DFT results

r2SCAN run on PtNi3(11-20) surface (#166), 5.2 Å thick film (remark: doubtful: the cell isn't fully relaxed) finished: net spin moment = 0.69 μB per atom
HSE06 run on Ti6PdBi (#200), neutral V_Pd, vs. pure elements, 32 atoms/cell (remark: doubtful: it includes the strain energy of another functional's geometry) finished: defect formation energy = 5.08 eV
PBEsol run on LaRuZn, (10-10)-oriented film, ≈12-Å-thick layer, indices in the ordered crystal's lattice basis finished: work function Φ = 2.91 eV
optB88-vdW run on Sn3PtS4Se4 (#6), Al_Sn (next to 3 S and 3 Se), 1 out of 6 (remark: doubtful: it includes the strain energy of another functional's geometry) finished: substitution energy E_sub = -0.81 eV
LDA run on Na4CoO4 (#2), neutral V_Na (site 3 of 4), 36 atoms per supercell (remark: not the ground state) finished: cell spin magnetic moment = 19 μ_B, largest local spin magnetic moment μ_spin = 2.953 μ_B
SevenNet-l3i5 (machine-learned potential) run on HfCoGe (#189) finished: shear modulus (VRH average) = 53.20 GPa, E_VRH = 144.2 GPa, c11 = 221.1 GPa, c12 = 124.1 GPa, c13 = 145.4 GPa, c33 = 231.3 GPa
HSE06 run on KCu2TaSe4 (#6), neutral Ta_Cu (site 2 of 2), vs. pure elements, 32 atoms/cell (remark: doubtful: it includes the strain energy of another functional's geometry) finished: defect formation energy = 1.35 eV
BEEF-vdW run on Ti3Sn2N5 (C2/m) finished: DOS near E_F (about ±0.2 eV) = 0.441 states/eV per atom
HSE06 run on Al2S2Se (#109), neutral V_Se, 40 atoms per supercell finished: calculated maximum gap around the Fermi energy = 3.446 eV, calculated energy gap between occupied and unoccupied states = 3.446 eV
rev-vdW-DF2 run on Ba3Pt7Ga2(100) surface (#12), 13.8 Å thick film finished: DOS near E_F (about ±0.2 eV) = 0.446 states/eV per atom
r2SCAN run on Mn3Al9Si (P63/mmc), V substituting for Mn, 1 in 6 finished: substitution energy E_sub = 0.21 eV
PBEsol run on ilmenite-type ZnSnO3 (#148) finished: volume = 11.4 Å³ per atom
r2SCAN+SOC run on HfZr4Nb2N7 (Cm), neutral Zr vacancy (site 4 of 4), 42-atom cell finished: DOS near E_F (about ±0.4 eV) = 0.321 states/eV per atom
r2SCAN run on MgHgPb2P4 (#82) finished: volume = 26.7 Å³ per atom
rev-vdW-DF2 run on Ti2Pt6CuAg3 (#8) finished: DOS near E_F (about ±0.4 eV) = 0.446 states/eV per atom
PBEsol run on La4Ag3Cu (#123) (remark: without LO-TO splitting) finished: maximum zone-center phonon frequency (no LO-TO splitting) = 112 cm⁻¹
HSE06 run on TaSi2C3 (Cmc21), (110) surface, 4.9 Å film finished: work function Φ = 3.27 eV
PBEsol run on RaBiO2I (#63), Te_I, 1 out of 8 (remark: doubtful: the cell isn't fully relaxed) finished: substitution energy E_sub = 2.52 eV
r2SCAN run on SnSiGe4C2 (Pm) finished: average Si nearest-neighbor distance = 1.931 Å, average Ge nearest-neighbor distance = 2.212 Å
revTPSS run on Mg3V2O8 (#64), Ir_V, 1 out of 4 finished: calculated energy gap between occupied and unoccupied states = 1.190 eV
r2SCAN run on Ti9In3O2 (#164), neutral V_O, 28 atoms per supercell finished: DOS near E_F (about ±0.4 eV) = 1.016 states/eV per atom
HSE06 run on Ca2GeO4 (#70), In_Ge, 1 out of 4 finished: calculated maximum gap around the Fermi energy = 3.920 eV, calculated energy gap between occupied and unoccupied states = 0.797 eV, cell spin magnetic moment = 1 μ_B, largest local spin magnetic moment μ_spin = 0.206 μ_B
rVV10 run on Y2CI2 (#166), Si_C, 1 out of 7 finished: substitution energy E_sub = -0.07 eV
PBEsol run on In6P3AsSb2 (#6), neutral V_P (site 3 of 3), vs. pure elements, 24 atoms/cell finished: defect formation energy = 1.94 eV
HISS run on Zr6PdSe2(10-10) surface (#189), 12.9 Å thick film finished: calculated electronic band gap = 0.00 eV
r2SCAN run on Hf2NiGeSi(010) surface (#12), 7.7 Å thick film finished: DOS near E_F (about ±0.2 eV) = 0.709 states/eV per atom
BEEF-vdW run on FeGa3 (#136), Ta_Fe, 1 out of 8 (remark: doubtful: the moment doesn't fit the electron count, so bands are partly filled on this k-mesh) finished: cell spin magnetic moment = 0.659 μ_B, largest local spin magnetic moment μ_spin = 0.423 μ_B
rev-vdW-DF2 run on TaMoReS6 (Cm), sheet, 1 layer finished: energy of cleavage = 0.37 J/m2
r2SCAN run on Ti2Pd3Ag (#99) finished: DOS near E_F (about ±0.4 eV) = 0.487 states/eV per atom
rVV10 run on WMo3S4Te4 (#25), neutral V_Te (next to 3 Mo), vs. pure elements, 24 atoms/cell finished: defect formation energy = 2.46 eV
HSE06 run on Ir5Sn7 (#107), In_Sn (site 1 of 3), 1 out of 21 finished: substitution energy E_sub = 0.40 eV
HSE06 run on Hf2CoGe2 (#127) finished: DOS near E_F (about ±0.2 eV) = 0.362 states/eV per atom